| formula | space group | system | theory | remark | result |
|---|---|---|---|---|---|
| polar orthorhombic (Pca21) Hf<sub>0.5</sub>Zr<sub>0.5</sub>O<sub>2</sub> with Ce on 6.25% of the cation sites | - | (001) film, -2% biaxial strain, Hf<sub>15</sub>Zr<sub>15</sub>Ce<sub>2</sub>O<sub>64</sub> SQS cell, homogeneous polarization switching via the tetragonal phase | r2SCAN+rVV10 | not checked against measurements | ΔE<sub>sw</sub> (switching barrier) 52.0 meV per formula unit; energy of the polarization-reversed state with respect to the starting state, for a fixed dopant arrangement 2.8 meV per formula unit; P<sub>s</sub> along c (ΔP/2) 57.4 μC/cm2 |
| 3C-SiC | - | cobalt substituting for silicon, most stable configuration of each charge state | DD-r2SCAN | not checked against measurements | elastic dipole P at charge +1, Fermi level at the valence band maximum, with P<sub>ij</sub> = P δ<sub>ij</sub> (positive for expansion of the host) -0.9 eV |
| a-Al<sub>2</sub>O<sub>3</sub> (7.2 OH/nm²) | - | full inhibitor layer of butylamine (bound by BuNH2 + OH* → C4H10N* + H2O), inhibitor coverage 3.6 nm⁻² (molecules), 1.11 nm² cell | optB88-vdW//r2SCAN+rVV10 | r2SCAN+rVV10 missed its lab check on layers' densities and losses; one patch of a glass that a learned potential made; some protons have moved; the full layer is unfavourable at 200 °C and 100 Pa; the slab has a lower form | mean ΔE<sub>rxn</sub> per molecule -0.08 eV; reaction energy of putting back the most weakly held molecule 0.13 eV |
| gaseous Si(O)MeCl | - | name: chloro(methyl)oxosilicon | ωB97M-V//ωB97X-D3(BJ) | - | ΔE for cation relaxation from the neutral equilibrium structure -0.52 eV |
| Pt5TlP | P4/mmm | r2SCAN structure | PBEsol | - | average Fermi velocity 6.35 ×10⁵ m/s |
| 4H-SiC (P63mc) with a substitutional Sb concentration of 1.3×10²¹/cm³ (2.78% of C lattice sites) | - | charge-neutral periodic doping, hexagonal site bonded to 4 silicon atoms, cell fixed to the undoped r2SCAN lattice, dopant site symmetry 3m, no spin-orbit interaction | TASK on r2SCAN geometries | the same calculation in HSE06 missed its lab check; another form is close in energy, and other methods may prefer it | calculated E<sub>g</sub>(charged) − E<sub>g</sub>(neutral) for the undoped host with as many extra electrons in jellium -0.035 eV; electron optical effective mass (undoped host, same electron concentration, jellium background) 0.427 m_e; unscreened plasma energy E<sub>p</sub> of the undoped host with an equal conduction-electron density on a uniform positive background 2.08 eV |
| beta-Si<sub>3</sub>N<sub>4</sub> | - | phosphorus substituting for nitrogen, 6h N site, charge +1, 1 unpaired electron, no free-carrier scattering, averaged over directions | PBEsol (partly with r2SCAN force constants) + T-matrix and Boltzmann transport | the same calculation in r2SCAN missed its lab check on dopants that give free carriers; the defect's scattering is probably a little low; leaves out scattering by the defect's spin or reorientation; this method makes the pure crystal's conductivity far too high; rough, as an atom is too loosely held to be harmonic | 300 K lattice thermal conductivity at a defect density of 1E17 cm-3 162 W/m-K; lattice component of the thermal conductivity at room temperature with 1 × 10¹⁸ defects per cm³ 158 W/m-K; phonon thermal conductivity at room temperature and a defect density of 1 × 10¹⁹ cm⁻³ 131 W/m-K; lattice thermal conductivity (LTC) with 1 × 10^20 defects/cm^3 at room temperature 63.0 W/m-K |
| gaseous (CF3)2C=CH2⁺ | - | doublet, cation of: hexafluoroisobutene | ωB97X-D3(BJ) | - | d(C-H) 1.090 Å; shortest C–C bond length 1.397 Å; maximum C-C bond length 1.544 Å; minimum C-F bond length 1.311 Å; r<sub>max</sub>(C–F) 1.333 Å |
| fcc Al(111)/C/fcc Al(111) junction with 8 C atoms per nm² | - | stacking from bottom to top, close-packed rows parallel, leads aligned | LAK + Landauer transport | the same calculation in r2SCAN missed its lab check on sharp joins of pure metals; an idealized interface | resistance-area product 0.621 fΩ m²; mean electron reflectivity 46.0 %; ballistic Landauer conductance per unit area 0.7410 ×10¹⁵ S/m² |
| cyclo-C(CC)CCH(O)CHCHCH adsorbed on Mo(111) | - | - | optB88-vdW//rev-vdW-DF2 | the same calculation in rev-vdW-DF2 missed its lab check | ΔE<sub>f</sub> (vs. CH<sub>4</sub>(g), H<sub>2</sub>O(g), H<sub>2</sub>(g)) 6.83 eV |
| aqueous cleavage of the B-O bond of B(OH)2-OPO(OH)2 (a cluster model of borophosphosilicate glass) by acid hydrolysis with H3O⁺ | - | plus 3 explicit H2O, etchant conc. 1 M, proceeding associatively | ωB97M-V/C-PCM//B3LYP-D4 | this method missed its lab check; probably too high, as the hydronium must stay beside the bond | free energy of the pre-reaction complex with respect to the isolated reactants at 25 °C 18.4 kJ mol⁻¹; G<sub>rel</sub> of the 1st TS (forming B–O bond, 25 °C, zero at separated reactants) 47.3 kJ mol⁻¹; relative free energy ΔG of the adduct IM1 at 25 °C (separated reactants taken as zero) 44.3 kJ mol⁻¹; G(INT2, adduct) − G(separated reactants) at 25 °C 53.9 kJ mol⁻¹; ΔG(TS3, B–O cleavage) vs. separated reactants at 25 °C 52.5 kJ mol⁻¹; ΔG of the product complex vs. separated reactants (25 °C) 8.0 kJ mol⁻¹ |
| a-SiO<sub>2</sub> (4.1 OH/nm²) | - | reaction O-H* + HfCp(NMe2)3 → O-Hf(C5H5)(NMe2)2* + HNMe2 (HfCp(NMe2)3 = (cyclopentadienyl)tris(dimethylamido)hafnium) at a full inhibitor layer of butyl(dimethylamino)dimethylsilane (bound by SiMe2(nBu)(NMe2) + H* → SiC6H15* + C2H7N; 2.1 per nm²), surface cell area 1.45 nm² | r2SCAN+rVV10 | not checked against measurements; one patch of a glass that a learned potential made; the separated products may be too high; the slab has a lower form | reaction energy from the separated reactants to the separated products -0.67 eV |